r²SCAN+rVV10 predicts that InGa2PaCl8 (space group P2/m) has a hole effective mass at 7 degrees from the direction perpendicular to the bc plane of 3.8 m_0, a hole effective mass along the b axis of 5.9 m_0 and a mh* (7° from c) of 15 m_0.
r²SCAN+rVV10 predicts that C20H13ClS (space group #2) has a hole mass 2° off the a-axis of 1.2 m_0 and a mh* (6° from c) of 2.7 m_0.
r²SCAN+rVV10 predicts that Cs3TmY2S6 (space group #12) has a hole effective mass along the b axis of 0.73 m_0, a m*h,a of 0.73 m_0 and a hole effective mass mh* normal to the (001) plane of 4.8 m_0.
DFT-r2SCAN gives thortveitite-type Ca2As2O7 a mh* (38° from c) of 2.8 m_0, a hole effective mass along the b axis of 3.3 m_0 and a hole effective mass at 38 degrees from the direction perpendicular to the bc plane of 4.2 m_0.
r²SCAN+rVV10 gives ordered HgI1.5Cl0.5 (space group #25) a m*h,a of 0.37 m_0, a m*h,∥c of 2.5 m_0 and a hole effective mass along the b axis of 4.5 m_0.
r²SCAN+U predicts that KTiF4 (space group Pnma) has a m*h,∥c of 17 m_0 and a hole effective mass along the b axis of 20 m_0.
DFT-r2SCAN gives RbNaPtF6 (space group #149) an in-plane (ab) hole effective mass of 24 m_0 and a m*h,∥c of 44 m_0.
r²SCAN+rVV10 predicts that KYGeSe4 (space group #4) has a hole effective mass along the b axis of 0.30 m_0, a hole mass 6° off the a-axis of 3.2 m_0 and a hole mass 6° off the ab-plane normal of 7.4 m_0.